First-principles data

Calculations on Sc3Hf11C13 (P2/m) with r2SCAN yield a formation enthalpy of -0.99 eV/atom.
With r2SCAN, we obtain for AlBeZnLiS4 (I-4) a formation enthalpy of -1.27 eV/atom.